Formula & Space group & System & experimental value & Theory & Remark & Result \\
\hline
BiBr & C2/m & - & - & r²SCAN+D3(BJ) & - & hole effective mass (harmonic mean over directions) 0.457 m_0 \\
rhombohedral FeCoC$_{2}$O$_{6}$ & R-3, #148 & -1.6% equibiaxial strain in (0001) & - & LDA & - & magnetization M 0.70 μ_B/atom \\
orthorhombic Ca$_{2}$TiSnO$_{6}$ & Pmm2, #25 & - & - & SevenNet-l3i5 (machine-learned potential) & - & wavenumber of the lowest-lying optical phonon at the Brillouin zone centre (negative if imaginary) 43.68 1/cm \\
hexagonal NbW$_{2}$MoSe$_{8}$ & P-6m2, #187 & - & - & rVV10 & - & E$_{form}$ -0.57 eV/atom \\
monoclinic ordered SnS$_{0.375}$Se$_{0.375}$Te$_{0.25}$ & Pm, #6 & - & - & LDA & - & effective mass of electrons 0.19 m_0 \\
tetragonal ordered ZrGe$_{0.5}$Si$_{0.5}$O$_{4}$ & I-4, #82 & - & - & LDA & - & effective mass of electrons 1.58 m_0 \\
cubic YHfFe$_{4}$ & F-43m, #216 & - & - & PET-OMat-S (machine-learned potential) & - & wavenumber of the lowest-lying optical phonon at the Brillouin zone centre (negative if imaginary) 126.7 1/cm \\
rock salt rubidium chloride & Fm-3m, #225 & -3% equibiaxial strain in (001) & - & PET-MAD-S 1.6 (machine-learned potential) & - & strain energy per atom 10.07 meV atom⁻¹; avg. in-plane stress (+ = tension) -1.637 GPa \\
orthorhombic IrCoSi$_{2}$ & Pmn2$_{1}$, #31 & - & - & r2SCAN & - & mass density 9.938 g cm⁻³; ⟨d$_{NN}$⟩ 2.315 Å; unit-cell edge length a 3.054 Å; b-axis length 5.423 Å; unit cell dimension c 6.200 Å; Co-site bond length averaged over the 10 nearest neighbours 2.575 Å \\
PbSiS₂F₂ & #31 & - & - & PET-MAD-S 1.6 (machine-learned potential) & doubtful: it includes the strain energy of another functional's geometry & E$_{form}$ -1.60 eV/atom \\
LaYAl2O6 & R32 & +3.6% uniaxial strain along [11-20] & - & r2SCAN & without LO-TO splitting & highest optical phonon frequency at Γ 749 1/cm \\
tetragonal RbGaCuN$_{2}$ & P-4m2, #115 & +2% strain applied along the [001] axis & - & LDA & doubtful & uniaxial stress σ (positive in tension) 1.601 GPa \\
TlSe-type In$_{0.5}$Ga$_{0.5}$Se & - & - & - & LDA & - & volume 23.8 Å3/atom \\
tetragonal K$_{3}$Cd$_{2}$Cl$_{7}$ & I4/mmm, #139 & -2.25% equibiaxial strain in (100) & - & r2SCAN & doubtful & hole effective mass (harmonic mean over directions) 1.732 m_0 \\
monoclinic ordered CGe$_{0.5}$Si$_{0.5}$ & C2/m, #12 & - & - & PET-OMat-S (machine-learned potential) & - & volume 11.4 Å3/atom \\
rhombohedral Na$_{5}$FeF$_{8}$ & R-3m, #166 & - & - & r2SCAN & - & magnetization M 0.36 μ_B/atom \\
AgLi3H8N4 & I-4 & +1.5% biaxial strain in the (001) plane & - & PBEsol & - & unit-cell edge length a 4.949 Å; unit cell dimension c 11.00 Å; mass density 2.377 g cm⁻³; ⟨d$_{NN}$⟩ 1.312 Å; shortest Ag–neighbor distance in the first coordination shell 2.399 Å; distance from silver to the furthest atom in its first coordination sphere 2.729 Å \\
triclinic ordered LiAl$_{0.25}$Ga$_{0.75}$O$_{2}$ & P1, #1 & +2.4% equibiaxial strain in (001) & - & r2SCAN & - & distance from aluminum to the furthest atom in its first coordination sphere 1.783 Å; lattice strain perpendicular to the (001) planes -1.736 % \\
InI (indium monoiodide) & - & two-dimensional crystal & - & r2SCAN & - & ionisation energy 4.85 eV \\
alpha-stannous oxide & P4/nmm, #129 & starting from the P4/nmm structure & formation enthalpy -286.4 kJ/mol (298 K) & MACE-MPA-0 (machine-learned potential) & doubtful: it includes the strain energy of another functional's geometry & E$_{form}$ -1.41 eV/atom \\
Pb2ZrTiO6 & P4mm & -3% uniaxial strain along [110] & - & PBEsol & - & average lateral strain 1.505 % \\
monoclinic NaMgBO$_{3}$ & C2/c, #15 & +0.5% strain applied along the [100] axis & - & PBE & - & effective mass of electrons 0.46 m_0 \\
SnSiP2 & P3m1 & - & - & PBE & - & second-order elastic constant C$_{44}$ -0.16 GPa \\
cubic GeC$_{7}$ & P-43m, #215 & - & - & r2SCAN & - & hole effective mass (harmonic mean over directions) 0.331 m_0 \\